First-principles data

A (10-10) film of CdSe (about 8 Å thick, with S for the outermost Se) was studied in HSE06, where its calculated E_gap equals 2.42 eV. Within GGA-PBE, B1 ZnO(110) (film thickness 7.7 Å) is found to have a surface energy σ of 1.41 J/m^2. Within GGA-PBE, Na2LiGa3S3Se3 (space group P31m) is found to have an isotropic shear modulus μ (Hill approximation) of 20.84 GPa, a Young's modulus (Voigt–Reuss–Hill average) of 53.95 GPa, a max. Γ phonon freq. (computed cell) of 294.6 cm-1, a formation energy referenced to the P3m1 phases of LiGaSSe and NaGaSSe of 10.25 meV per atom, a ν_VRH of 0.294 and a polycrystalline longitudinal elastic wave velocity vl of 4.175 km/s. Neutral antisite Sb on the Co sublattice in half-Heusler ZrCoSb (24-atom host supercell, chemical potentials taken from the elemental phases) was studied in SevenNet-0 (machine-learned potential), where its ΔEf equals 2.94 eV. Cs4I3Br (space group Im-3m) was studied in AM05, where its mh* (harmonic average over directions) equals 0.931 mₑ, its isotropic shear modulus μ (Hill approximation) equals 7.39 GPa, its Young's modulus (Voigt–Reuss–Hill average) equals 18.36 GPa, its max. Γ phonon freq. (computed cell) equals 68.14 cm-1, its formation energy referenced to the Pm-3m phases of CsBr and CsI equals 10.64 meV per atom and its ν_VRH equals 0.242. A neutral Ga vacancy in In3GaAsSb3 (space group Pmm2) (32-atom cell) was studied in GGA-PBE, where its calculated HOMO-LUMO gap equals 0.000 eV. A sheet of BiSbSTe2 was studied in GGA-PBE, where its E_vac − E_VBM equals 5.22 eV. Zn substituting for In (site 1 of 5) in monoclinic In5GaP6 (space group Pm, no. 6) (1 out of 10) was studied in LDA, where its unit-cell edge length a equals 6.972 Å, its lattice constant b equals 4.020 Å, its c equals 9.930 Å, its mean dopant–neighbour distance over the 4 closest atoms equals 2.342 Å and its volume change per atom equals -2.455 %. Within HSEsol, vacancy-ordered double perovskite Rb2TiCl6(111) (space group Fm-3m, no. 225) (film thickness 5.9 Å) is found to have a calculated E_gap of 3.59 eV. Within LDA, a neutral N interstitial in orthorhombic Ti2N2O (space group Cmc21, no. 36) (30-atom host supercell, chemical potentials taken from the elemental phases) (remark: doubtful: it includes the strain energy of another functional's geometry) is found to have a ΔEf of 1.74 eV. Within GGA-PBE, a (110)-cut slab of FeRh (≈10 Å thick, Fe → Al substitution at the outermost Fe sites) is found to have a N(E) within ~0.2 eV of EF of 0.773 states/eV per atom, a spin polarization ratio near the Fermi energy of -46.96 % and a largest on-site spin moment of 3.205 μ_B. Within GGA-PBE, the (010) surface of C54 TiSi2 (space group Fddd) (4.1 Å film) is found to have a N(E) within ~0.2 eV of EF of 0.798 states/eV per atom.